{"formula": "ordered Pt3Te1.5Se0.5", "sg": "R3", "xc": "MACE-MPA-0 (machine-learned potential)", "bulk modulus [GPa]": 94}
{"formula": "C6HfNbTa4", "sg": "P3m1", "xc": "r²SCAN", "resistivity from phonons at 300 K (in the basal plane) [μΩ cm]": 26.49, "resistivity from phonons at 300 K (along c) [μΩ cm]": 33.78, "electron-phonon coupling constant λ": 0.829, "electrons' mean free path at 300 K [nm]": 3.759}